According to ωB97M-V/SMD//B3LYP-D4 with no outer waters, [Hg(C₂O₄)(H₂O)₃](aq) (distorted square pyramidal, singlet, ligand bound by 2 carboxyl O; ligand, in any protonation state: oxalate) has a lowest mercury–carboxyl oxygen Wiberg bond order of 0.18, a greatest Wiberg BO of any Hg–O(carboxy) bond of 0.19, a lowest Wiberg index between mercury and an aqua ligand of 0.11 and a highest Wiberg bond index (WBI) between Hg and a coordinated water molecule of 0.13.
At the ωB97M-V/SMD//B3LYP-D4 with no outer waters level, aqueous [Hg(C2H3O2)(H2O)3]⁺ (roughly trigonal bipyramidal, singlet, ligand bound by 2 carboxyl O; ligand, in any protonation state: acetate) shows a lowest mercury–carboxyl oxygen Wiberg bond order of 0.05, a greatest Wiberg BO of any Hg–O(carboxy) bond of 0.34, a lowest Wiberg index between mercury and an aqua ligand of 0.11 and a highest Wiberg bond index (WBI) between Hg and a coordinated water molecule of 0.15.